compound & case & theory & remark & intrinsic coercive field from the path's steepest slope (forward) [MV/cm] & intrinsic coercive field from the path's steepest slope (backward) [MV/cm] \\
\hline
ZrO$_2$:(Ga,Ta) in the polar Pca2₁ phase, on 6.25% and 6.25% of cation sites respectively & mechanically free, single SQS configuration Zr$_{28}$Ga$_2$Ta$_2$O$_{64}$, uniform polarization flip, spacer layers turn polar and polar layers turn into spacers & DFT (r2SCAN) & the same calculation in r2SCAN+rVV10 missed its lab check; another path to the same state is lower; real films switch at far lower fields & 8.5 & 6.8 \\
Pca21-phase ZrO$_2$ doped with 3.12% La and 3.12% Al (cation-site basis) and containing 1.56% compensating O vacancies (O-site basis) & zero external stress, single Zr$_{30}$LaAlO$_{63}$ SQS cell, concerted ferroelectric switching by O migration across the cation layers via Pbcm & r²SCAN+rVV10 & this method missed its lab check; real films switch at far lower fields & 15.4 & 12.6 \\
scandium-doped wurtzite AlN (33.3% of cation sites) with dopants filling consecutive basal planes in turn & zero stress, Al$_{32}$Sc$_{16}$N$_{48}$ supercell, homogeneous polarization switching via the layered hexagonal phase & DFT (r2SCAN) & the same calculation in r2SCAN+rVV10 missed its lab check; real films switch at far lower fields & 18.1 & 18.7 \\
vacancy-compensated La-doped Pca2₁ Hf$_{0.5}$Zr$_{0.5}$O$_2$, La on 6.25% of cation sites and vacancies on 1.56% of O sites & (111) layer under equibiaxial strain of -3%, one Hf$_{15}$Zr$_{15}$La$_2$O$_{63}$ special quasi-random cell, domain-wall-free switching through Pbcm with oxygen displaced across the cation layers & DFT-LDA & the same calculation in r2SCAN+rVV10 missed its lab check; real films switch at far lower fields & 14.0 & 14.0 \\
Zn-Nb co-doped wurtzite GaN with 25% Zn and 12.5% Nb on the cation sites & 0 GPa, one Ga$_{30}$Zn$_{12}$Nb$_6$N$_{48}$ quasirandom supercell, spatially uniform +P to −P switching through P6_3/mmc & r²SCAN+rVV10 & this method missed its lab check; real films switch at far lower fields & 25.1 & 24.9 \\
Ca-Hf co-doped wurtzite AlN with 25% Ca and 25% Hf on the cation sites & 0 GPa, one Al$_{24}$Ca$_{12}$Hf$_{12}$N$_{48}$ quasirandom supercell, spatially uniform +P to −P switching through P6_3/mmc & r²SCAN+rVV10 & this method missed its lab check; real films switch at far lower fields & 12.7 & 12.3 \\
polar orthorhombic (Pca21) ZrO2 with La on 12.5% of the cation sites and F on 6.25% of the anion sites & stress-free, one quasi-random Zr28La4O60F4 cell, uniform polarization reversal with oxygen crossing the cation planes, through Pbcm & DFT (PBEsol) & the same calculation in r2SCAN+rVV10 missed its lab check; real films switch at far lower fields & 14.5 & 13.0 \\
HfO$_2$:(Y,Ta) in the polar Pca2₁ phase, on 12.5% and 12.5% of cation sites respectively & mechanically free, single SQS configuration Hf$_{24}$Y$_4$Ta$_4$O$_{64}$, uniform polarization flip, spacer layers turn polar and polar layers turn into spacers & DFT (PBEsol) & the same calculation in r2SCAN+rVV10 missed its lab check; another path to the same state is lower; real films switch at far lower fields & 12.4 & 13.8 \\